Computed values

## RhPd2 (I4/mmm, #139)
DFT-r2SCAN results
calculated density: 11.86 g/cc
decomposition energy (negative if stable): 49 meV per atom
cohesive energy: 4.49 eV/atom
density of states at the Fermi energy: 0.75 per eV per atom

## Rb2ZrO(P2O7) (Pnma)
DFT-r2SCAN results
magnetic moment per atom: 0.0 μ_B/atom

## Cs3IO5 (Cmcm, #63)
TASK results
calculated TASK band gap indirectness (E_dir − E_g): 0.00 eV

## PbZrS3 (Pnma, #62)
HSE06+D3 results
calculated E_g (direct): 1.69 eV
calculated SOC-corrected band gap: 1.65 eV
calculated density: 5.83 g/cc
decomposition energy (negative if stable): -24 meV per atom

## SrMgAg2 (Pmma)
DFT-r2SCAN results
E_f: -0.1 eV/atom

## Ca16CoSi7O32 (P1, #1)
r2SCAN0 results
calculated density: 3.42 g/cc
decomposition energy (negative if stable): 22 meV per atom

## HfAsTe (Immm, #71)
DFT-r2SCAN results
E_f: -0.9 eV/atom

## rhombohedral NdOF (R-3m)
optB86b-vdW results
remark: 4f moments left out
magnetic moment per atom: 0.0 μ_B/atom